[PBEsol] CdSbSe3, sheet: ionization energy = 5.70 eV
[PBE+D3(BJ)] Mo2WS6 (No. 8), sheet, 1 layer: nearest-neighbor distance averaged over all atoms = 2.404 Å, geometric thickness (center to center of the outermost atoms) = 3.140 Å, unit-cell parameter a = 5.466 Å
[MACE-MPA-0+D3(BJ) (machine-learned potential)] ordered In0.5Ga0.5S (No. 156), sheet, 2 layers: energy of cleavage = 0.36 J/m²
[PBEsol] ordered Hf0.5Zr0.5C(10-10) slab (No. 166), 4.7 Å film: work function = 3.91 eV
[r2SCAN] TaSrNO2 (No. 26) (remark: doubtful: it includes the strain energy of another functional's geometry): ΔEf = -2.68 eV atom⁻¹
[MS2] CdCl2-type cobalt(II) chloride, sheet, 2 layers: E_vac − E_CBM = 5.17 eV
[PBEsol] HfSnS4 (Imma), (110) surface, 10.3 Å film: nearest-neighbor distance averaged over all atoms = 2.447 Å, film thickness (nucleus to nucleus) = 8.587 Å, minimum interatomic distance = 2.392 Å
[PBEsol] RbInS2 (I-42d), (110) surface, 10.4 Å film: E_vac − E_CBM = 3.08 eV
[PBE] BiSbSe2Te (No. 160), sheet, 3 layers: ionization energy = 5.24 eV
[PBEsol] Na6MnCl8 (Fm-3m): incompressibility = 22 GPa
[PBEsol] ordered TaAs0.5P0.5(010) slab (No. 44), 5.1 Å film: work function = 4.60 eV
[SevenNet-l3i5 (machine-learned potential)] HfSnSi2O8 (No. 2): cell volume per atom = 10.2 Å³ per atom
[PBE] Fe2RuPb (Fm-3m), (110) surface, 4.3 Å film: N(E) within ~0.2 eV of EF = 1.015 states/eV per atom, degree of spin polarisation around EF = -31.27 %, maximum local spin moment = 2.650 Bohr magnetons
[PET-MAD-S 1.6 (machine-learned potential)] Mg4Ca2AsN3 (No. 8): incompressibility = 82 GPa
[PBE+D3(BJ)] 2H-molybdenum disulphide, V_Mo[0] defect, 24-atom cell (remark: doubtful: the moment doesn't fit the electron count, so bands are partly filled on this k-mesh): calculated energy gap between occupied and unoccupied states = 0.000 eV
[LDA] BiGaZnNi(11-20) slab (No. 156), 8.1 Å film: nearest-neighbor distance averaged over all atoms = 2.417 Å, film thickness (nucleus to nucleus) = 6.949 Å, minimum interatomic distance = 2.306 Å
[PBE] InGa3Al2P6 (P3m1), neutral P vacancy (site 3 of 6), 36-atom cell, from the pure elements: formation enthalpy = 3.34 eV
[LDA] MgBrI (P3m1), sheet, 2 layers: ionization energy = 6.25 eV
[RPBE] ordered Ge0.625Si0.375 (No. 1), Si_Ge[0] defect (site 7 of 10), 32-atom cell, Si-rich (remark: doubtful: it includes the strain energy of another functional's geometry): formation enthalpy = 0.01 eV
[SevenNet-l3i5 (machine-learned potential)] TiCoSi (P31m), Ga substituting for Si (next to 3 Co and 6 Ti), 1 in 9: ΔE_sub = 1.21 eV
[PET-MAD-S 1.6 (machine-learned potential)] SnGe3Hf2N8 (Pm): incompressibility = 105 GPa
[PBE+D3(BJ)] 2H-lead(II) iodide: unit-cell parameter a = 4.556 Å, lattice parameter c = 6.973 Å, theoretical density = 6.108 g/cm3, nearest-neighbor distance averaged over all atoms = 3.238 Å, average layer spacing d_avg = 6.973 Å [observed: a = 4.557, c = 6.979 Å (2H), density = 6.211 g/cm³ (CdI2 type, X-ray density)]
[revTPSS] CdSrF4 (No. 166): calculated band gap = 4.42 eV
[LDA] rutile germania, V_Ge[0] defect, 24-atom cell, O-rich (remark: doubtful: it includes the strain energy of another functional's geometry): formation enthalpy = 6.02 eV